Simulation summary

Pca2_1 Hf₀.₅Zr₀.₅O₂ (011) slab in vacuum (8 cation layers), c-axis polarization, alternating hafnium and zirconium planes, uptake of 1 H₂O per face, negative face gaining 1 H⁺ from the positive face, both per 37 Å² cell
functional: PBEsol on r2SCAN+rVV10 geometries
remark: not checked against measurements; the bare film is only metastable
energy change per cell on H₂O uptake, relative to the bare film (negative if favourable): -4.218 eV

free-standing (100) slab of antipolar orthorhombic (Pbca) ZrO₂ with 6 cation layers, indexed with a = 10.1 Å, b = 5.3 Å, c = 5.1 Å, coverage of 1 HF per 27 Å² on each surface
functional: PBEsol on r2SCAN+rVV10 geometries
remark: not checked against measurements; the bare film is only metastable
reaction energy per HF taken up by the bare film (negative if exothermic): -2.145 eV